rVV10 gives P substituting for S (site 1 of 3) in PtTa2S6 (space group C2/m) (1 in 18) an electronic density of states near the Fermi level (within about 0.4 eV) of 0.193 states/eV per atom.
r2SCAN predicts that the (100) surface of tetragonal BaPb₂F₅I (space group P4/nmm) (d_slab = 6.0 Å) (remark: doubtful: it includes the strain energy of another functional's geometry) has a surface energy per unit area of 0.49 J/m².
HISS predicts that a copper atom occupying a cadmium lattice site (site 1 of 2) in rhombohedral Cd₂Zn₂Se₃Te (space group R3m) (1 out of 8) has a calculated largest eigenvalue gap in the neighborhood of the Fermi level of 1.703 eV and a calculated HOMO-LUMO energy gap ΔEHL of 0.000 eV.
HSE06 predicts that an iodine atom occupying a tellurium lattice site (site 2 of 5) in tetragonal La₄SbTe₇ (space group P4̄m2) (1 out of 14) has an electronic density of states near the Fermi level (within about 0.4 eV) of 0.154 states/eV per atom.
r2SCAN+D3(BJ) predicts that an yttrium atom occupying a scandium lattice site in monoclinic ScBr₂I (space group C2/m) (1 out of 8) has a unit-cell parameter a of 6.757 Å, a lattice parameter b of 12.28 Å, a length of lattice vector c of 6.789 Å, a doped-site bond distance d_avg, averaged over the 6 nearest neighbours of 2.858 Å and a lattice volume change on a per-atom basis of 1.750 %.
r2SCAN predicts that a neutral niobium vacancy in tetragonal NbZn₂Al (space group P4/mmm) (32-atom supercell, referenced to the pure elements) has an energy of formation of 1.84 eV.
M08-SO predicts that neutral phosphorus on the gallium site (site 3 of 6) in monoclinic InGa₆P₃Sb₄ (space group Cm) (simulation box of 42 atoms) (remark: doubtful) has a M_tot per cell of 0.500 μ_B and a largest single-site spin moment (m_max) of 0.071 μ_B.
EAM (force field) predicts that rhombohedral MgZr₃ (space group R3̄m) (remark: without LO-TO splitting) has a highest Γ-point phonon frequency of 281 cm^-1.
PBEsol+SOC predicts that the (101̄0) surface of C14 Laves phase GdOs₂ (d_slab = 4.6 Å) has a surface energy per unit area of 2.22 J/m².
HSE06 gives a neutral sulfur vacancy (site 6 of 6) in orthorhombic Mg₃Pb₅S₈ (space group Amm2) (simulation box of 32 atoms) a calculated largest eigenvalue gap in the neighborhood of the Fermi level of 0.870 eV and a calculated HOMO-LUMO energy gap ΔEHL of 0.870 eV.
LDA predicts that a neutral In-on-Mg antisite in MgInBr3 (space group Pnma) (40-atom cell, from the pure elements) (remark: doubtful: it includes the strain energy of another functional's geometry) has an energy of formation of 2.71 eV.
HSE06 predicts that a germanium atom occupying a silicon lattice site in tetragonal iron disilicide (FeSi₂) (space group P4/mmm) (1 out of 16) has an electronic density of states near the Fermi level (within about 0.4 eV) of 0.277 states/eV per atom.